Calculations on a surface Hf atom (bonded to 5 O and N, and to O of the adsorbate; 1.2 Å below the adsorbate-free surface's top heavy atom) beside intact adsorbed CO2 on aminated m-HfO₂(001) surface with bridging NH₂ and bridging OH coverages of 3.8 and 3.8 nm⁻², respectively (0.95 nm⁻² coverage) with r2SCAN ΔSCF on r2SCAN+rVV10 geometries (remark: its lab check passed, but had no case like this; the surface is metastable, as it has a lower form; at best metastable, as a reacted form is lower; less sure for a transition metal in a compound) yield a Hf 4f7/2 core-level shift with respect to the substrate line of 0.05 eV, an initial-state contribution to the Hf 4f7/2 core-level shift relative to the substrate peak of -0.10 eV and a final-state relaxation term in BE(Hf 4f7/2) − BE(substrate Hf 4f7/2) of 0.15 eV.